| crystal | symmetry | system | method | remark | VBM depth below vacuum [eV] |
|---|---|---|---|---|---|
| (11-20) ordered CdS0.5Se0.5 surface | #156 | d_slab = 8.6 Å | DFT-PBE | - | 5.98 |
| InGaS3 | R32 | (10-10) surface, 5.6 Å film | DFT-PBE | - | 6.37 |
| Ag2ReCl6 | #148 | atomically thin sheet, 2 monolayers | DFT-PBE | - | 6.24 |
| AlOCl | #59 | atomically thin sheet, 2 monolayers | DFT (LDA) | - | 7.89 |
| (001) scheelite-type ZrSiO4 surface | - | d_slab = 7.8 Å | DFT-PBEsol | - | 7.45 |
| GaInSSe | #160 | atomically thin sheet, 2 monolayers | PBE+D3(BJ) | doubtful | 6.17 |
| MgSn5O6 | - | sheet | DFT-r2SCAN | doubtful | 5.70 |
| (001) CdO surface | #225 | d_slab = 11.9 Å | DFT-r2SCAN | - | 5.07 |